Calculated properties

Nb6FeSb2 (space group P-62m) (on the lattice of Zr6FeSb2) was studied in PBEsol, where its density of states within about 0.2 eV of the Fermi level equals 0.908 states/eV per atom. Within rMS-RPBEl, trigonal Ti₂PdNi₃Al₂ (space group P3m1) (+2% uniaxial strain along [1-100]) is found to have a density of states within about 0.2 eV of the Fermi level of 0.682 states/eV per atom. Within r2SCAN+rVV10, tetragonal K₅AgO₂Se (space group P4/mmm) (-2% uniaxial strain along [001]) is found to have a volume of 27.5 Å³ per atom. Within HSE06, monoclinic Ba₂MnB₂O₆ (space group C2/m) (spins ferromagnetic) (remark: doubtful) is found to have a hole mass (harmonic mean over directions) of 1.533 m_e.